Sn2V5Ti (space group P-4m2), Ta(Ti), on 1 of 4 sublattice sites by HSE06 (remark: doubtful: the cells may differ in a second way, such as a distortion that only some of them made, so their differences needn't come from the stated change) → substitution energy E_sub 0.12 eV
Zr8C5N3 (space group R-3m), Cl(N), on 1 of 6 sublattice sites by GAM (remark: doubtful: it includes the strain energy of another functional's geometry) → substitution energy E_sub 2.45 eV
Si7CGe6 (space group R3), B(Si) (site 3 of 3), on 1 of 14 sublattice sites by PBEsol → substitution energy E_sub 0.78 eV
AuAg2In (space group I4/mmm), Mg substituting for Ag, 1 in 18 by r2SCAN (remark: doubtful) → substitution energy E_sub -0.60 eV
NiZnYGe2 (space group I-4m2), Zr(Y), on 1 of 5 sublattice sites by BEEF-vdW (remark: doubtful: it includes the strain energy of another functional's geometry) → substitution energy E_sub 1.14 eV
TiGe3O8 (space group Pmmm), Sb(Ge) (site 2 of 3), on 1 of 9 sublattice sites by r2SCAN+rVV10 → substitution energy E_sub 1.89 eV
Cu3PdBa2Sb4 (space group C222), Ge(Sb) (site 2 of 3), on 1 of 12 sublattice sites by r2SCAN → substitution energy E_sub 0.43 eV
RuSrSi3 (space group I4mm), Al(Si) (4-fold site), on 1 of 27 sublattice sites by PET-OMAD-S (machine-learned potential) → substitution energy E_sub 0.22 eV
Ga3In2P2Sb3 (space group Cm), Sn(In) (next to 2 P and 2 Sb), on 1 of 6 sublattice sites by LDA (remark: doubtful: it includes the strain energy of another functional's geometry) → substitution energy E_sub 0.69 eV
beta-MoGe2 (space group I4/mmm), Nb substituting for Ge, 1 in 18 by r2SCAN → substitution energy E_sub 1.19 eV
mitrofanovite Pt3Te4 (space group R-3m), Cd(Pt) (next to 3 Pt and 3 Te), on 1 of 12 sublattice sites by TM (remark: doubtful: it includes the strain energy of another functional's geometry) → substitution energy E_sub 1.12 eV
Zn2Ag2Au3 (space group C2/m), Cu(Zn), on 1 of 8 sublattice sites by PBEsol → substitution energy E_sub 0.44 eV